gaseous AuCl3, name: gold trichloride
functional: G0W0@ωB97X-D3(BJ)//ωB97X-D3(BJ)
remark: not checked against measurements
ionization energy of occupied level 1, counted from the highest, degenerate levels grouped: 11.1 eV
ionization energy of occupied level 2, counted from the highest, degenerate levels grouped: 11.8 eV
ionization energy of occupied level 3, counted from the highest, degenerate levels grouped: 12.2 eV
ionization energy of occupied level 4, counted from the highest, degenerate levels grouped: 12.5 eV
ionization energy of occupied level 5, counted from the highest, degenerate levels grouped: 13.0 eV
ionization energy of occupied level 6, counted from the highest, degenerate levels grouped: 13.2 eV

Ni-decorated Σ13(431)/[-111] STGB in bcc-Mo, substituting for Mo, 3.95 solute atoms per nm²
functional: r2SCAN
d_min(Ni-Mo): 2.37 Å
shortest nickel-nickel distance: 2.73 Å
Bader charge on the nickel solute: -0.63 e
solute-induced expansion normal to the boundary (relative to the clean boundary): -0.23 Å

P-4m2 phase of GaAlAs2 with selenium substituted for 3.12% of its arsenic atoms (6.8×10²⁰ dopants per cm³), ordered alloy, periodic array of neutral dopants, at the undoped r2SCAN lattice, no spin-orbit coupling
functional: HSE06 on r2SCAN geometries
remark: this method missed its lab check
optical effective mass for E ∥ c (pure host, rigid bands, equal electron count): 0.368 mₑ
Drude effective mass transverse to the c axis of the dopant-free host with the same number of electrons in rigid bands: 0.307 mₑ

(100)-(2×1) Si0.5Ge0.5 with one H on each dimer atom, etch step H(g) → H (on its neighbour Si), with the surface's Ge-Si parted (the first reaction of H• near the Ge-Si dimer bond of (*Si)2(*SiH)GeH), near the site: one Si atom starts bonded to H at 1.49, Ge at 2.38, Ge at 2.39, Ge at 2.44 Å, 1.22 nm² cell
functional: rev-vdW-DF2//r2SCAN+rVV10
remark: not checked against measurements; its electronic state is in doubt; one random arrangement of the alloy
reaction energy from the separated reactants to the product: -1.34 eV